## Al<sub>4</sub>Ag<sub>5</sub> in I4/mmm, neutral C<sub>i</sub>, aluminum-rich, 27 atoms/cell
MACE-MPA-0 (machine-learned potential) results
E<sub>f</sub>: 1.51 eV

## Pb<sub>8</sub>S<sub>4</sub>Se<sub>3</sub>Te in P-1, neutral Te<sub>S</sub> (site 1 of 2), 32-atom supercell, elemental reference states
r2SCAN results
E<sub>f</sub>: 0.60 eV

## Al<sub>5</sub>GaAs<sub>4</sub>Sb<sub>2</sub> in P3m1, neutral V<sub>As</sub> (site 3 of 4), 48-atom supercell, elemental reference states
HSE06 results
remark: doubtful: it includes the strain energy of another functional's geometry
E<sub>f</sub>: 4.45 eV

## Rb2Si2Se5 in C2/c, neutral Se vacancy (site 3 of 6), 36-atom cell, from the pure elements
HSE06 results
E<sub>f</sub>: 1.46 eV